* BSG dielectric containing four boron atoms per 15 silicon atoms (represented by Si30B8O72), reaction Si-O + HF → Si-F + H-O of one molecule with one Si-O bond, for one 1.62 Å Si–O bond chosen for its low-energy transition state, attacked Si coordinated by 4 O, leaving O by 2 Si, Si–O–Si angle 130°: r2SCAN on r2SCAN+rVV10 geometries (remark: the same calculation in r2SCAN+rVV10 missed its lab check on reaction energies; the glass is a bond-switching model; the attacked bond doesn't fully break) ΔE_rxn (vs. free molecule + empty glass, negative = favourable) 0.28 eV
* *CH2C(N)NH2 → *CH2C(N)NH + *H on the Ni/Si-terminated NiSi(111) facet: rev-vdW-DF2 (remark: not checked against measurements) ΔEr (each adsorbed species calculated separately) -0.37 eV
* amorphous Al2O3 with 7.2 OH per nm², reaction Hf(NO3)4 → Hf(NO3)3* + NO3*, 1.11 nm² cell: ωB97M-V//r2SCAN+rVV10 (remark: not checked against measurements; one patch of a glass that a learned potential made; other bonds change too; the slab has a lower form) reaction energy with the products still adsorbed and the surface annealed, referenced to the separated reactants -1.99 eV
* pristine W(110), reaction MoCp2H2 → MoH(C5H5)2* + H* (MoCp2H2 = bis(cyclopentadienyl)dihydridomolybdenum) at a full inhibitor layer of (dimethylamino)trimethylsilane (bound by SiMe3(NMe2) → SiC5H14N* + ½ H2; 2.0 per nm²), less one molecule per cell,, surface cell area 1.48 nm²: rev-vdW-DF2//r2SCAN+rVV10 (remark: not checked against measurements) reaction energy to the adsorbed products, relative to the separated reactants -3.61 eV
* the reaction CH3NC(CH3)NCH2* → CH3NC(CH3)NCH* + H* on Ir(111): rev-vdW-DF2 (remark: not checked against measurements) ΔEr (each adsorbed species calculated separately) 0.12 eV
* *SiBrCH3 → *CH3 + *SiBr on the Si-terminated (10-12) facet of TaSi2: optB88-vdW//rev-vdW-DF2 (remark: not checked against measurements) ΔEr (each adsorbed species calculated separately) -0.23 eV
* amorphous Si3N4 with 4.3 NH2 and 4.3 NH per nm², reaction CH3O3S* + H* → MeSO3H at a full inhibitor layer of methanesulfonic acid (bound by MeSO3H + NH2* → CH3SO3* + NH3; 3.4 per nm²), 1.16 nm² cell: r2SCAN+rVV10 (remark: this method missed its lab check on layers' densities and losses; its edge-sharing tetrahedra may be unusually reactive; one patch of a glass that a learned potential made; the slab has a lower form) ΔEr (products adsorbed on the surface) 3.18 eV, reaction energy including product desorption 4.32 eV, by-product desorption energy 1.14 eV
* bare Mo(110), reaction MoCl5 → MoCl4* + Cl* at a full inhibitor layer of thiophene (bound by thiophene → C4H4S*; 2.6 per nm²), less one molecule per cell,, 1.54 nm² cell: optB88-vdW//r2SCAN+rVV10 (remark: not checked against measurements) reaction energy to the adsorbed products, relative to the separated reactants -6.52 eV